Simulation summary

Compound  Symmetry  Case  Method  Remark  Result  observed
monoclinic In₄Ga₂Te₃Se₃  Cm, No. 8  -  HISS  -  calculated electronic band gap 1.23 eV  -
hexagonal barium hafnium nitride BaHf₃N₄  P6₃/mmc, No. 194  point defect P_N (3-fold site), 1 in 24  HSE  -  density of electronic states g(E) within roughly 0.4 eV on either side of the Fermi level 0.229 states/eV per atom  -
trigonal zirconium titanium tin sulfide ZrTiSnS₆  P3m1, No. 156  point defect Ta_Ti, 1 in 4  TASK  doubtful  cell spin magnetic moment 1 μ_B  -
tetragonal tungsten oxide WO₃  P-42₁m, No. 113  -  HSE06@PBE  -  calculated width of the largest electronic gap close to E_F 2.783 eV; calculated gap between the highest occupied and lowest unoccupied levels 2.783 eV  WO3 (phase not stated): band gap 2.8 eV (orthorhombic)
trigonal intermetallic Ru₂RhAl₃(10-10) slab  P-3m1, No. 164  14.6 Å film  WC  doubtful: it includes the strain energy of another functional's geometry  E_surf 3.00 J/m2  -
Sr2ScSbO6  P21/c  -  HSE  -  calculated electronic band gap 5.78 eV  -
LaPtAl  Pnma  Zn substituting for Pt, 1 in 8  HSE  doubtful: it includes the strain energy of another functional's geometry  substitution energy 2.57 eV  -
Hf2S2SeTe  P1  neutral Li interstitial, 24-atom cell  optB88-vdW  -  density of electronic states g(E) within roughly 0.4 eV on either side of the Fermi level 0.274 states/eV per atom  -
monoclinic strontium copper hafnium selenide Sr₂Cu₂HfSe₅(010) slab  C2/m, No. 12  4.0 Å film  HSE  -  calculated electronic band gap 2.88 eV  -
MgLa4Zn  P4/mmm  Ca substituting for Mg, 1 in 4  rev-vdW-DF2  doubtful: it relaxed to a cell whose proportions differ from the given one's by over 8%  density of electronic states g(E) within roughly 0.4 eV on either side of the Fermi level 1.229 states/eV per atom  -
tetragonal intermetallic PtPdCu₆  P4/mmm, No. 123  neutral point defect Cu_Pd, 32-atom cell  GGA-PBEsol  -  density of electronic states g(E) within roughly 0.4 eV on either side of the Fermi level 0.391 states/eV per atom  -
rhombohedral molybdenum telluride Mo₃Te₄  R-3, No. 148  -  r²SCAN  -  calculated width of the largest electronic gap close to E_F 0.858 eV  band gap 0 eV (hR15, a metal, no gap)
Al2SnSi3O11  P1  -  rev-vdW-DF2  -  formation enthalpy -2.71 eV/atom  -
rhombohedral RbBrF₂(11-20) slab  R-3m, No. 166  4.6 Å film  HSE12s  -  calculated minimum direct band gap 5.431 eV  -
MgGeO₃  -  (110) surface slab, about 8 Å thick, with S for the outermost O  r²SCAN  -  electron affinity χ 5.10 eV  -
orthorhombic zirconium vanadium nitride ZrV₂N₄  Cmcm, No. 63  -  GFN1-xTB (tight binding)  doubtful: it relaxed to a cell whose proportions differ from the given one's by over 8%  mean atomic volume 8.2 Å³ per atom  -